{"compound": "Si dangling bond with two Si and one O back bonds near the Si(001)/SiO2 interface", "system": "1.3 Å from interface 1 on the Si side", "method": "TASK", "remark": "one site in one model; shallow levels aren't counted", "stable charge with the Fermi level at the VBM of Si [e]": 0.00, "stable charge with the Fermi level at the CBM of Si [e]": -1}
{"compound": "an N dangling bond (backed by two Si) near the interface of Si3N4 on Si(001)", "system": "4.4 Å into the amorphous Si3N4 from interface 1", "method": "HISS", "remark": "one site in one model; shallow levels aren't counted", "stable charge with the Fermi level at the VBM of Si [e]": 0.00, "stable charge with the Fermi level at the CBM of Si [e]": -1}